Simulation summary

| Crystal | System | Method | Remark | Solute segregation energy, referenced to a substitutional site in bulk Mo (negative values favour segregation) [eV] |
|---|---|---|---|---|
| Al at the bcc-Mo Σ17 (530)[001] symmetric tilt grain boundary | substitutional at a Mo site 3.0 Å from the GB plane, one solute per 0.87 nm² | DFT (r2SCAN) | this method missed its lab check | -0.16 |